Simulation summary

At the r2SCAN+rVV10 with HSE06 band edges level, a Bi2MoO6(100) (Pca21)/aluminum arsenide (110) (F-43m) stack shows a VBO (film − the substrate) of -2.60 eV and a CBO (film − the substrate) of -1.54 eV.